AlN, Y_Al–Vac_N complex, charge -2, spin 1/2, about Cs symmetry, nucleus: N with 4 Al at 1.84 to 1.97 Å, 3.73 Å from the atom with the most spin, mean of 2 alike
functional: PBEsol on HSE06 geometries
isotropic hyperfine parameter A_iso of ¹⁴N: 3.23 MHz
¹⁴N anisotropic hyperfine constant b (A∥ = a + 2b): 0.55 MHz
¹⁴N nuclear quadrupole coupling constant: -0.22 MHz
N↑ − N↓ in the atom's Voronoi cell: 0.009 electrons

h-BN (space group P63/mmc), C on N's site next to Mg on B's site, at the measured lattice, charge +1, spin 1/2, about Cs symmetry, nucleus: N with 2 B at 1.44 Å and 1 Mg at 2.01 Å, with the most spin, mean of 2 alike
functional: DD-PBE0 on HSE06 geometries
isotropic hyperfine parameter A_iso of ¹⁴N: 51.6 MHz
¹⁴N anisotropic hyperfine constant b (A∥ = a + 2b): 24.9 MHz
¹⁴N nuclear quadrupole coupling constant: 2.65 MHz
N↑ − N↓ in the atom's Voronoi cell: 0.481 electrons

β-Si3N4 (space group P63/m), Si on N's site next to Si on N's site, charge +1, spin 1/2, on the N site with 3 Si at a mean 1.73 Å and the N site with 3 Si at a mean 1.73 Å, about C3 symmetry, nucleus: N with 3 Si at 1.71 to 1.72 Å, 3.14 Å from the atom with the most spin, mean of 3 alike
functional: r2SCAN on HSE06 geometries
remark: this charge is never the stable one; in a test radical the isotropic part was over 25% off the all-electron value
isotropic hyperfine parameter A_iso of ¹⁴N: -1.06 MHz
¹⁴N anisotropic hyperfine constant b (A∥ = a + 2b): 0.27 MHz

GaN, P_N–N_i complex, charge 0, spin 1/2, about Cs symmetry, nucleus: N with 4 Ga at 1.91 to 1.96 Å, 3.03 Å from the atom with the most spin, mean of 2 alike
functional: DD-PBE0 on HSE06 geometries
isotropic hyperfine parameter A_iso of ¹⁴N: 9.55 MHz
¹⁴N anisotropic hyperfine constant b (A∥ = a + 2b): 1.23 MHz
¹⁴N nuclear quadrupole coupling constant: -1.10 MHz
N↑ − N↓ in the atom's Voronoi cell: 0.027 electrons

sinoite (Si2N2O), F_O–O_N complex, charge +1, spin 1/2, about C1 symmetry, nucleus: N with 3 Si at 1.71 to 1.75 Å, 1.71 Å from the atom with the most spin
functional: r2SCAN on HSE06 geometries
remark: this charge is never the stable one; in a test radical the isotropic part was over 25% off the all-electron value
isotropic hyperfine parameter A_iso of ¹⁴N: 21.9 MHz
¹⁴N anisotropic hyperfine constant b (A∥ = a + 2b): 2.77 MHz